Computed values

## hexagonal manganese telluride (MnTe) (P6_3/mmc), biaxial ε∥ = -2%, (0001) plane
DFT-HSE06 results
magnetic moment: 0.00 μB/atom

## monoclinic Mg2BaSi2O7 (C2/c)
DFT-r2SCAN results
reciprocal of the direction-averaged inverse hole effective mass: 5.522 m_0